First-principles data

Within r2SCAN meta-GGA, Sc₂₃MoSe₂₄S₂₄ (P1) (remark: the magnetic order is undecided) is found to have a net moment of 0.04 μB/atom. CoCuAl₂ (P4/mmm) was studied in HSE06 hybrid DFT, where its calculated band gap equals 0.00 eV. Within r2SCAN meta-GGA, La₆AgBi₅ (C2/m) is found to have an energy of formation of -1.07 eV/atom. the GaBAs₂(320) surface (Pna2₁) was studied in r2SCAN meta-GGA, where its surface energy equals 0.77 J/m2. Mg3FeGeO6 (C2) was studied in HSE06 hybrid DFT, where its net moment equals 0.00 μB/atom. LaAlN (P4/nmm) was studied in r2SCAN+rVV10, where its calculated band gap equals 0.00 eV. Within HSE06 hybrid DFT, PdW₈O₂₃ (P1) is found to have a density of 7.20 g/cm³. the TaNb(221) surface (P4₂/mmc) was studied in r2SCAN meta-GGA, where its surface energy equals 2.53 J/m2.